First-principles data

Formula	Symmetry	System	Method	Result
tetragonal mercury monobromide	I4/mmm	uniaxially strained by +0.8% along [100]	rev-vdW-DF2	elastic strain energy 0.019 meV per atom; σ_uniaxial (tensile > 0) 0.028 GPa
monoclinic indium gallium aluminum nitride (In2Ga3Al3N8)	Pm	under biaxial strain of +1% in the (100) plane	PBE0@PBE	calculated minimum direct energy gap 3.292 eV
rhombohedral Cd5S3Se2	R3m	-	GGA-PBE	cell volume per atom 27.5 A^3/atom
trigonal NbSiC2	P3m1	-	GGA-PBE	near-Fermi-level density of states (DOS, window half-width ≈ 0.4 eV) 0.414 states/eV per atom